Calculated properties

| compound | space group | method | shear modulus [GPa] | Young's modulus [GPa] |
|---|---|---|---|---|
| Ag2MgGeTe4 | I-4 | r2SCAN meta-GGA | 14 | 37 |